First-principles data

- reaction W((CH3)3CN)2(N(CH3)2)* → W((CH3)3CN)2* + N(CH3)2* on Si-terminated tetragonal WSi2(112): harmonic transition-state theory on rev-vdW-DF2 (remark: this method missed its lab check on barriers; the barrier may be too low, as DFT didn't follow the whole path) log10 of the rate constant of the forward reaction in s⁻¹ at 200 °C 10.7, log10 of the rate constant of the forward reaction in s⁻¹ at 300 °C 11.2, log10 of the rate constant of the forward reaction in s⁻¹ at 400 °C 11.6, 300 °C reverse rate constant per site at unit coverages, log10(k/s⁻¹) 3.9
- Langmuir–Hinshelwood reaction between Al(N(CH₃)₂)2* and CoCl₂* yielding Al(N(CH₃)₂)2Cl* and CoCl* on the Al/Co-terminated CoAl(110) slab: harmonic transition-state theory on optB88-vdW//rev-vdW-DF2 (remark: the same calculation in rev-vdW-DF2 missed its lab check on barriers; a lower minimum lies just before the saddle) log₁₀(k1/s⁻¹), forward step, per site with θ = 1 for each adsorbed reactant, T = 200 °C 8.5, log₁₀(k1/s⁻¹), forward step, per site with θ = 1 for each adsorbed reactant, T = 300 °C 9.2, log₁₀(k1/s⁻¹), forward step, per site with θ = 1 for each adsorbed reactant, T = 400 °C 9.8
- reaction Ru(CH3NC(CH3)NCH2)(Me-amd)(CO)2* → Ru(Me-amd)(CO)2* + CH3NC(CH3)NCH2* on Al-terminated RuAl(100), Me-amd: N,N'-dimethylacetamidinate: harmonic transition-state theory on RPBE//rev-vdW-DF2 log10 of the rate constant of the forward reaction in s⁻¹ at 200 °C 13.0, log10 of the rate constant of the forward reaction in s⁻¹ at 300 °C 13.1, log10 of the rate constant of the forward reaction in s⁻¹ at 400 °C 13.1, 300 °C reverse rate constant per site at unit coverages, log10(k/s⁻¹) 0.4
- reaction NiCp2* → Ni(cyclo[CCHCHCHCH])(Cp)* + H* on Ni-terminated δ-Ni2Si(100) (axes b < a < c): harmonic transition-state theory on rev-vdW-DF2 (remark: this method missed its lab check on barriers) log10 of the rate constant of the forward reaction in s⁻¹ at 200 °C 4.0, log10 of the rate constant of the forward reaction in s⁻¹ at 300 °C 5.6, log10 of the rate constant of the forward reaction in s⁻¹ at 400 °C 6.8, 300 °C reverse rate constant per site at unit coverages, log10(k/s⁻¹) -15.5, log10 of the reactive sticking coefficient at 300 °C 0.0
- elementary step *CH₃N → *CH₂N + *H on tetragonal-phase MoSi₂(110) with mixed Mo/Si termination: harmonic transition-state theory on rev-vdW-DF2 (remark: this method missed its lab check on barriers) log10 of the rate constant of the forward reaction in s⁻¹ at 200 °C 5.7, log10 of the rate constant of the forward reaction in s⁻¹ at 300 °C 6.8, log10 of the rate constant of the forward reaction in s⁻¹ at 400 °C 7.6, 300 °C reverse rate constant per site at unit coverages, log10(k/s⁻¹) 9.0
- reaction Mo(HN(CH3)2)(N(CH3)2)(NH2)* → Mo(N(CH3)2)(NH2)* + HN(CH3)2* on Mo/N-terminated β-Mo2N(001): harmonic transition-state theory on r²SCAN+rVV10//rev-vdW-DF2 (remark: the same calculation in rev-vdW-DF2 missed its lab check on barriers; only an estimate, as no saddle converged) log10 of the rate constant of the forward reaction in s⁻¹ at 200 °C 5.1, log10 of the rate constant of the forward reaction in s⁻¹ at 300 °C 6.6, log10 of the rate constant of the forward reaction in s⁻¹ at 400 °C 7.7, 300 °C reverse rate constant per site at unit coverages, log10(k/s⁻¹) 4.8
- the reaction Rh(C2H4)(Cp)* → Rh(Cp)* + C2H4* on Rh(111): harmonic transition-state theory on optB88-vdW//rev-vdW-DF2 (remark: the same calculation in rev-vdW-DF2 missed its lab check on barriers) log10 of the rate constant of the forward reaction in s⁻¹ at 200 °C 7.9, log10 of the rate constant of the forward reaction in s⁻¹ at 300 °C 8.7, log10 of the rate constant of the forward reaction in s⁻¹ at 400 °C 9.3, 300 °C reverse rate constant per site at unit coverages, log10(k/s⁻¹) 6.0
- dissociation of adsorbed SiH₃Br into SiH₂Br* and H* on Si-terminated Mo₃Si(110): harmonic transition-state theory on r²SCAN+rVV10//rev-vdW-DF2 (remark: the same calculation in rev-vdW-DF2 missed its lab check on barriers; it probably has a faster way to split) log10 of the rate constant of the forward reaction in s⁻¹ at 200 °C 10.2, log10 of the rate constant of the forward reaction in s⁻¹ at 300 °C 10.8, log10 of the rate constant of the forward reaction in s⁻¹ at 400 °C 11.2, log10 of the reactive sticking coefficient at 300 °C 0.0
- surface reaction CH₃CHCH* → CH₂CHCH* + H* on the Si-terminated MnP-type RhSi(011) surface (axes b < a < c): harmonic transition-state theory on r²SCAN+rVV10//rev-vdW-DF2 (remark: the same calculation in rev-vdW-DF2 missed its lab check on barriers) log10 of the rate constant of the forward reaction in s⁻¹ at 200 °C 3.0, log10 of the rate constant of the forward reaction in s⁻¹ at 300 °C 4.6, log10 of the rate constant of the forward reaction in s⁻¹ at 400 °C 5.7, 300 °C reverse rate constant per site at unit coverages, log10(k/s⁻¹) 3.7
- transfer of one oxygen atom from adsorbed IrO(acac) to the Ir(211) surface to leave adsorbed Ir(acac), acac: acetylacetonate: harmonic transition-state theory on RPBE//rev-vdW-DF2 (remark: the barrier may be too low, as DFT didn't follow the whole path) log10 of the rate constant of the forward reaction in s⁻¹ at 200 °C 7.1, log10 of the rate constant of the forward reaction in s⁻¹ at 300 °C 8.1, log10 of the rate constant of the forward reaction in s⁻¹ at 400 °C 8.9, 300 °C reverse rate constant per site at unit coverages, log10(k/s⁻¹) 2.9
- surface reaction AlH₃Cl* + TaCl₄* ⟶ TaHCl₄* + AlH₂Cl* on the Al-terminated Al₃Ta(110) slab: harmonic transition-state theory on rev-vdW-DF2 (remark: this method missed its lab check on barriers; the program warned about an electronic state; a lower path, on which other bonds change too, may exist) log₁₀(k1/s⁻¹), forward step, per site with θ = 1 for each adsorbed reactant, T = 200 °C 3.4, log₁₀(k1/s⁻¹), forward step, per site with θ = 1 for each adsorbed reactant, T = 300 °C 5.1, log₁₀(k1/s⁻¹), forward step, per site with θ = 1 for each adsorbed reactant, T = 400 °C 6.3
- MoH₂* dissociation to MoH* + H* at the (111) surface of molybdenum: harmonic transition-state theory on rev-vdW-DF2 (remark: this method missed its lab check on barriers) log10 of the rate constant of the forward reaction in s⁻¹ at 200 °C 10.2, log10 of the rate constant of the forward reaction in s⁻¹ at 300 °C 10.7, log10 of the rate constant of the forward reaction in s⁻¹ at 400 °C 11.1, 300 °C reverse rate constant per site at unit coverages, log10(k/s⁻¹) 11.6